First-principles data

| formula | space group | case | theory | remark | largest spin moment on one atom [μB] |
|---|---|---|---|---|---|
| MnYGeO5 | No. 2 | - | SOGGA11 | - | 3.519 |
| Al5P2Sb3 | No. 119 | oxygen atom occupying a phosphorus lattice site (OP), 1-in-10 replacement | mTASK | doubtful: the result may have an error that comes from the set-up or the analysis | 0.165 |
| HfTi2Te6 | - | sheet | r2SCAN | doubtful | 0.064 |
| strontium iron niobate | No. 14 | - | GAM | not the ground state | 4.037 |